First-principles data

1. non-crystalline In-Zn oxide of metal composition In:Zn = 1:3, Zn atom (bonded to 4 O at 1.89 to 2.05 Å), undefected host, quenched structure no. 4: HSE06 on r²SCAN geometries (remark: such values missed their lab check; a learned potential made the glass) ⁶⁷Zn NMR quadrupolar coupling parameter C_Q 24.3 MHz
2. MoN(CO) adsorbed on the Mo/N-terminated (001) surface of β-Mo₂N: rev-vdW-DF2 (remark: this method missed its lab check) ΔE_form, energy zero set by solid Mo and CH₄, H₂O, NH₃ and H₂ gases 2.07 eV
3. amorphous In-Ga-Zn-O (In:Ga:Zn = 1:1:4), Zn atom (bonded to 5 O; to 4 O without the defect; 2.35 Å from the defect) at interstitial H (charge +1; as a hydroxyl; nearest metals Zn at 2.3 Å, Ga at 2.4 Å, Ga at 2.7 Å, Zn at 2.8 Å and Zn at 3.2 Å): LAK on r²SCAN geometries (remark: such values missed their lab check; a learned potential made the glass; includes a lasting rearrangement of the glass) ⁶⁷Zn NMR quadrupolar coupling parameter C_Q -9.2 MHz
4. Ta_3 cluster on 1L-MoS₂, no chemical reaction with the support: PBEsol (remark: the same calculation in r2SCAN+rVV10 missed its lab check; rests on an intact structure that is metastable against reacting with the surface) energy of the heaped or upright form less the flat-lying form 1.79 eV
5. polar orthorhombic (Pca21) Hf0.5Zr0.5O2 with In on 12.5% of the cation sites and Ta on 12.5% of the cation sites, stress-free, one quasi-random Hf12Zr12In4Ta4O64 cell, uniform polarization reversal through the tetragonal structure: r²SCAN+rVV10 (remark: this method missed its lab check; real films switch at far lower fields) intrinsic coercive field for forward switching, from the steepest slope of the energy path 13.1 MV/cm, E_c (intrinsic, max. path slope, backward) 12.5 MV/cm
6. the reaction CH2CHCH2* → CH2CCH2* + H* on Si-terminated MnP-type RhSi(011) (axes b < a < c): harmonic transition-state theory on r²SCAN+rVV10//rev-vdW-DF2 (remark: the same calculation in rev-vdW-DF2 missed its lab check on barriers) log10(k_1/s⁻¹), forward step, T = 200 °C 0.2, log10(k_1/s⁻¹), forward step, T = 300 °C 2.4, log10(k_1/s⁻¹), forward step, T = 400 °C 3.9, common logarithm of the rate constant of the back reaction in s⁻¹ per site, at 300 °C and unit coverages 5.6
7. Si DB with three O nearest neighbours near the Si(001)/SiO₂ interface (model #2), 2.6 Å into the a-SiO₂ from interface 1: HSE06 (remark: one site in one model) M_tot (spin) for charge state 0 1 μB, closest-neighbor bond length of the Si atom, to O, charge state 0 1.615 Å, IAO-based partial atomic charge on Si at total charge 0 1.39 e, Hirshfeld spin on the main spin-bearing atom, Si, q = 0 0.69 μB
8. polar orthorhombic (Pca21) HfO2 with Cd on 9.38% of the cation sites and compensating vacancies on 4.69% of the O sites, stress-free, one quasi-random Hf29Cd3O61 cell, uniform polarization reversal with oxygen crossing the cation planes, through Pbcm: r²SCAN (remark: the same calculation in r2SCAN+rVV10 missed its lab check; includes an atom's hop to another site; real films switch at far lower fields) intrinsic coercive field for forward switching, from the steepest slope of the energy path 19.5 MV/cm, E_c (intrinsic, max. path slope, backward) 18.7 MV/cm
9. otherwise clean Si0.5Ge0.5(001)-2×1, strained to the lattice of Si (−2.0%), reaction H* + H* → H2(g) (recombinative desorption) at the two atoms of one dimer (Ge-H and Ge-H), 2.36 nm² cell: r²SCAN+rVV10 (remark: this method missed its lab check on barriers; a higher saddle may lie on the way; one random arrangement of the alloy; other bonds change too; the surface rearranged as it relaxed) activation barrier 2.00 eV, barrier for the back reaction of the adsorbed products 0.85 eV
10. bare C54-phase TiSi₂(001), surface Ti atom (bonded to 8 Si, and to O of the adsorbate; 0.1 Å above the adsorbate-free surface's top heavy atom) beside intact adsorbed O2, coverage 0.64 × 10¹⁴ cm⁻²: RPBE ΔSCF on r²SCAN+rVV10 geometries (remark: its lab check passed, but had no case like this; the thin slab distorts; the surface is metastable, as it has a lower form; at best metastable, as a reacted form is lower) Ti 2p3/2 relative binding energy (substrate line set to zero) 0.77 eV
11. unsupported 6-cation-layer HfO₂ (001) slab cleaved from the monoclinic P21/c phase, 2×1 cell, bare, doped with 2 N for O and 1 O vacancy per 53 Å² cell, dopants in the second cation layer: r²SCAN+rVV10 (remark: this method missed its lab check) segregation energy relative to dopants at the film center (negative when segregation is favored) -0.02 eV per N
12. antiparallel bilayer of GaSe midway between AbbA BaaB and AbbA CbbC stacking, stacking listed bottom to top, anions in uppercase: rev-vdW-DF2 (remark: not checked against measurements; sensitive to the choice of valence shells) energy relative to AbbA BaaB stacking 12.61 meV per unit cell, van der Waals gap (distance between facing atomic planes) 3.334 Å
13. elementary step Ti(NH₃)Br* → Ti(NH₂)Br* + H* at the N/Ti-terminated (100) surface of TiN: rev-vdW-DF2 N–H distance in the transition state, breaking bond 1.34 Å, magnitude of the imaginary frequency at the transition state in the rigid-slab approximation 1369 cm^-1, transition-state net Bader charge of the adsorbate 0.25 e, ZPE correction to E_a,fwd -0.13 eV
14. e + Pt(CO)₂ → CO + Pt(CO)+ + 2e (dissociative ionization, gas phase): CCSD(T)//ωB97X-D3(BJ) (remark: not checked against measurements) reaction threshold energy from thermochemistry at 0 K 11.29 eV
15. complex formed between HfI₄ and Si(CH₃)(OSiH₃)₃ in the gas phase before they react to yield Hf(CH₃)I₃ and SiI(OSiH₃)₃, singlet; second reactant: a molecular model of a methyl; surface modeled: a low-k organosilicate: r²SCAN-D4//ωB97X-D3(BJ) (remark: not checked against measurements) ΔH_298 with respect to the isolated reactants -11.9 kJ/mol
16. gas-phase dissociation Ru(Me-amd)(CO)⁻ → Ru(CO)⁻ + Me-amd, Me-amd: N,N'-dimethylacetamidinato: ωB97M-V//ωB97X-D3(BJ) (remark: not checked against measurements) 0 K dissociation energy 3.40 eV
17. substitutional N on the O site in amorphous In-Zn-O (In:Zn = 5:1), on a threefold O site with In neighbors at 2.04, 2.11 and 2.15 Å in the pristine host, Fermi energy at the conduction band edge, with respect to ½N₂ and ½O₂: DD-PBE0 (remark: a learned potential made the glass; not checked against measurements, and a related check on crystals missed; one site in one model) E_f (q = +1) 5.75 eV, E_f (q = -1) 4.03 eV
18. ABC-type thermal ALD of Ir on Ir(111) (A = Ir(EtCp)(CO)2, B = NH₃, C = H₂), doses: 10 Pa for 2 s then 100 Pa for 10 s then 100 Pa for 10 s, with 5 s purges: a mean-field microkinetic model on r²SCAN+rVV10//rev-vdW-DF2 (worse than guessing on published processes) (remark: this model missed its lab check; the precursor already loosens a ligand as it lands; the model has no sink for the precursor's carbon, so any that stays limits growth; no growth of Ir, with solid C favoured; that may be false, as this functional puts deposition too far uphill) net Ir deposition per ALD cycle at 200 °C 0.00 atoms/nm²
19. amorphous In-Ga-Zn-O (In:Ga:Zn = 2:1:2), O atom (neighbours Ga at 1.80 Å (which has 4 O), In at 2.11 Å (5 O), In at 2.17 Å (5 O); 1.6 Å from the defect) at an O vacancy (charge +2; the missing O was bonded to 2 In, 1 Ga and 1 Zn; nearest metals Zn at 2.0 Å, Ga at 2.4 Å, In at 2.4 Å, In at 2.4 Å and Zn at 3.2 Å): LAK ΔSCF on r²SCAN geometries (remark: not checked against measurements; a learned potential made the glass; includes a lasting rearrangement of the glass; without the cell's charged background, about 0.2 eV higher per unit of positive charge) O 1s XPS binding energy shift vs. the mean over O atoms in the defect-free film 0.82 eV
20. the aqueous cleavage of the Si-H bond of SiH2(SiH3)-H (a cluster model of silicon) by OH⁻, 3 further explicit waters, etchant at 1 mol/L, associative path: ωB97M-V/SMD//B3LYP-D4 (remark: this method missed its lab check) Gibbs energy of activation at 25 °C taken as the largest increase from the reactants or any preceding minimum 64.9 kJ/mol, log10(k_Eyring/s⁻¹) per bond at 25 °C with 1 mol/L etchant 1.4, log_10 of the per-bond second-order Eyring rate constant (M⁻¹ s⁻¹) at 25 °C in the dilute limit 1.4
21. Σ33 [11̄0](225) symmetrical tilt grain boundary in face-centered cubic rhodium: RPBE (remark: not checked against measurements; a lower structure may exist; the work of separation may be too high; may not be converged) ideal work of separation 3.42 J m-2
22. a Ge dangling bond (backed by two Si and one Ge) near the interface of SiO2 on relaxed Si0.25Ge0.75(001), 0.9 Å into the Si0.25Ge0.75 from interface 1: HSE06 (remark: one site in one model; this method failed its lab check on Si and SiC) E(0/-1) − E_V, with E_V of Si₀.₂₅Ge₀.₇₅ 0.22 eV
23. α-Al₂O₃ (R3̄c, no. 167), oxygen self-interstitial complexed with a chlorine-for-oxygen substitution, charge +1, atom: Cl with 4 Al at 2.17 to 2.30 Å and 8 O at 2.65 to 2.80 Å, part of the defect: HSE06 ΔSCF on r²SCAN geometries (remark: such values missed their lab check, which had only other elements) Cl 2p XPS chemical shift vs. Cl on the O site (q = +1) 0.03 eV
24. MoSi₂, (4 3 1̄) surface plane, C11b structure, unreconstructed, vicinal to (110), second lowest-energy edge termination in PBEsol at midway chemical potentials, whose least coordinated atom is Si with 5 neighbours, with 1 more Si atom per period than the crystal and its terraces would have: r²SCAN+rVV10 on rescaled PBEsol geometries (remark: not checked against measurements) E_surf (chemical potentials midway between the pure elements' limits) 2.76 J m-2